DFT results

compound; case; theory; remark; Bader charge of Al (ground state) [e]; Bader charge of Al (with the core hole, counting its charge) [e]
amorphous Al2O3 with 7.2 OH per nm²; "surface Al atom (bonded to 5 O, and to N of the adsorbate; 1.8 Å below the adsorbate-free surface's top heavy atom) beside intact adsorbed SiH3(NEt2), coverage 0.90 per nm²"; r2SCAN on r2SCAN+rVV10 geometries; "one small patch, and a learned potential made the glass; the surface is metastable, as it has a lower form"; 2.51; 2.89